Calculations on a N substitutional on Sb in half-Heusler RuTaSb (growth conditions most conducive to defect formation) with r²SCAN with HSE06 band edges (remark: further charges may be stable) yield a defect formation enthalpy with the Fermi energy at midgap of 6.56 eV.